First-principles data

MgSnAsP in Cc, No. 9, electron carriers by r2SCAN + SOC => 600 K Seebeck coefficient when doped to 1e+18 carriers per cubic centimeter -346 μV/K, 600 K Seebeck coefficient when doped to 1e+19 carriers per cubic centimeter -176 μV/K, 600 K Seebeck coefficient when doped to 1e+20 carriers per cubic centimeter -138 μV/K, 600 K Seebeck coefficient when doped to 1e+21 carriers per cubic centimeter -105 μV/K
calcium ferrite-type CaAl2O4 in Pnma, No. 62, holes by r2SCAN + SOC => 300 K Seebeck coefficient when doped to 1e+18 carriers per cubic centimeter 625 μV/K, 300 K Seebeck coefficient when doped to 1e+19 carriers per cubic centimeter 427 μV/K, 300 K Seebeck coefficient when doped to 1e+20 carriers per cubic centimeter 236 μV/K, 300 K Seebeck coefficient when doped to 1e+21 carriers per cubic centimeter 90 μV/K
CdS in P63mc, holes by HSE06 + SOC => 900 K Seebeck coefficient when doped to 1e+18 carriers per cubic centimeter 724 μV/K, 900 K Seebeck coefficient when doped to 1e+19 carriers per cubic centimeter 526 μV/K, 900 K Seebeck coefficient when doped to 1e+20 carriers per cubic centimeter 330 μV/K, 900 K Seebeck coefficient when doped to 1e+21 carriers per cubic centimeter 151 μV/K
BaAl4O7 in C2/c, at 600 K by r²SCAN => median mean free path of heat-carrying phonons 9.8 nm, median velocity of the phonons responsible for heat conduction 3.0 km s⁻¹, median phonon scattering time for heat-carrying modes 4.8 ps